First-principles data

With sX-LDA, we obtain for a thin film exposing the (100) face of TlHF2 (about 9 Å thick (on the ordered crystal's own axes), with Br for the outermost F) an ionization energy of 7.67 eV. Calculations on Ca2Ni4AlSi3 (P-4m2) with r²SCAN yield a density of states within about 0.4 eV of the Fermi level of 0.605 states/eV per atom. Calculations on a neutral P vacancy (site 3 of 5) in In7GaP5As3 (P3m1) (48-atom cell) with HLE17 yield a largest spin moment on one atom of 0.096 μB. With r²SCAN, we obtain for Mo3W5N8 (C2/m) a volume of 10.1 Å³/atom. Calculations on a substitutional Al impurity at the Ni site (AlNi) in Ti3Ni (Imm2) (11.1% Al) with r²SCAN+rVV10 yield a density of states within about 0.4 eV of the Fermi level of 1.075 states/eV per atom. With DFT-LDA, we obtain for a substitutional Sn impurity at the Ge site (SnGe) (site 4 of 5) in Ge5Si7 (Pmm2) (20% Sn) a theoretical gap between filled and empty levels of 0.080 eV. With r²SCAN, we obtain for a neutral Hf-on-Pd antisite in HfFe4Pd (F-43m) (24-atom cell) a mean outward shift of the defect site's first shell of neighbours of 0.016 Å and a largest shift of a host atom of 0.090 Å. With GGA-PBEsol, we obtain for Sn substituting for Ga (site 1 of 5) in InGa5P2As4 (Pmm2) (1 in 10) a theoretical widest gap near the Fermi level of 0.229 eV and a theoretical gap between filled and empty levels of 0.000 eV. With HSE, we obtain for the (010) surface plane of lithium oxide (Pnma) (6.2 Å film) a mean distance to the nearest neighbour of 1.848 Å, a distance between the film's outermost nuclei of 5.192 Å and a shortest distance between two atoms of 1.822 Å. With HISS, we obtain for the (11-20) surface of HgZn3S4 (P3m1) (7.7 Å film) an electron affinity of 3.69 eV. Experimentally, undoped GaS (P63/mmc) has a band gap of 2.5 eV. Calculations on a substitutional Al impurity at the S site (AlS) in 2H-gallium(II) sulfide (1 in 16) with BEEF-vdW yield a theoretical widest gap near the Fermi level of 0.261 eV and a theoretical gap between filled and empty levels of 0.000 eV. With DFT-LDA, we obtain for a neutral Cu-on-S antisite (CuS) (next to 1 Cu and 3 Sc) in Sc5CuS8 (F-43m) (28-atom cell, from the pure elements) (remark: doubtful: it includes the strain energy of another functional's geometry) a formation energy of 5.07 eV.